Computed values

[HSE06] BaSrBi2B2S8 (Cm, #8) (remark: doubtful: it includes the strain energy of another functional's geometry): mixing energy relative to BaBiBS4 and SrBiBS4 in the C2/m structure = 1.562 meV per atom